Calculated properties

We ran PBE on the As_P defect (next to 3 Ga and 1 In) in Ga2InP3 (Cm) (-3.6% equibiaxial strain in (11-20) ∥ cubic {110}, replacing 1 in every 12) and found that its ΔE_sub is 0.20 eV.
When the N_O defect (site 1 of 8) in ordered Hf0.5Zr0.25Ti0.25O2 (Pm) (1 out of 16) is calculated with MACE-MPA-0+D3(BJ) (machine-learned potential), the ΔE_sub is 5.06 eV.
When the Zn_Pt defect in SnHgPt (F-43m) (1 out of 8) is calculated with SevenNet-0 (machine-learned potential), the ΔE_sub is 0.65 eV.
We ran r2SCAN on the Se_Sb defect (next to 3 B and 1 Ga) in GaBSb2 (R3m) (1 out of 14) (remark: doubtful: it includes the strain energy of another functional's geometry) and found that its ΔE_sub is 0.92 eV.